Computed values

Sc3AlN4 (R-3m) (-0.5% uniaxial strain along [11-20]) was studied in DFT (PBE), where its mean atomic volume equals 10.7 Å³/atom.